The reaction O-AlH2(NMe3)* + H2O → O-AlH(OH)(NMe3)* + H2 (co-reactant's ligand exchange; following O-H* + AlH3(NMe3) → O-AlH2(NMe3)* + H2; the grafted Al is bonded to one O of the surface) on α-cristobalite SiO2(101) with 4.9 single silanols per nm² (1.63 nm² cell) was studied in HSE06-D3(BJ)//r2SCAN+rVV10, where its computed gap of the thin slab with its surface states (before the step) equals 6.48 eV, its highest occupied level of the slab (before the step, relative to vacuum) equals -7.30 eV, its lowest unoccupied level of the slab (before the step, relative to vacuum) equals -0.82 eV, its computed gap of the thin slab with its surface states (at the transition state) equals 5.60 eV, its computed gap of the thin slab with its surface states (after the step, with any gaseous product gone) equals 7.05 eV and its highest occupied level of the slab (after the step, with any gaseous product gone, relative to vacuum) equals -7.87 eV.